Calculated properties

Task: estimate the r2SCAN result for La₂Au₃ZnGa₄ [P4̄m2, No. 115].
Answer: average La Bader charge 1.62 e, average Au Bader charge -1.27 e, average Zn Bader charge -0.09 e and average Ga Bader charge 0.16 e

Task: estimate the HSE06 result for Eu(H₂SO₄)₂(HSO₄)₂ [P1̄, No. 2].
Answer: theoretical bandgap 3.72 eV

Q: What does r²SCAN+rVV10 give for K₂LiIn₃I₆ [C2/m, No. 12]?
A: The mean Bader atomic volume of potassium is 22.3 Å^3, the mean Bader atomic volume of lithium is 4.6 Å^3, the mean Bader atomic volume of indium is 33.4 Å^3 and the mean Bader atomic volume of iodine is 53.7 Å^3.

Task: estimate the r2SCAN result for Be₂Ge₂As₃P [C2, No. 5].
Answer: linear pressure coefficient of E_g -18.3 meV/GPa, theoretical derivative of the band gap with respect to ln V 1.47 eV, theoretical derivative of the smallest direct gap with respect to ln V 1.84 eV and B 80.3 GPa

Q: What does r²SCAN+rVV10 give for Tl₃LaTb₂Se₆ [C2/m, No. 12] (remark: 4f levels left out)?
A: The hull distance is 4 meV/atom, the crystal density is 7.21 g/cm³ and the formation enthalpy with spin-orbit coupling is -1.583 eV per atom.

Task: estimate the r²SCAN+rVV10 result for Rb3Pa2PuTe6 [C2/m].
Answer: magnitude of the Pa spin magnetic moment with spin-orbit coupling 1.32 Bohr magnetons, magnitude of the Pu spin magnetic moment with spin-orbit coupling 5.14 Bohr magnetons and total spin moment (SOC included) 8.69 μB per formula unit

Task: estimate the r2SCAN result for ordered Ba₀.₈Sr₀.₂Ag [P4/mmm, No. 123].
Answer: EFG tensor eigenvalue V_zz for Sr 3.54 ×10²¹ V/m², EFG asymmetry parameter η at the Sr site 0.00, abs(C_Q) for Sr 26.1 MHz and highest nuclear quadrupole resonance frequency of strontium 4.35 MHz

Task: estimate the r²SCAN+rVV10 result for LiNpBr6 [R-3].
Answer: magnitude of the Np spin magnetic moment with spin-orbit coupling 2.19 Bohr magnetons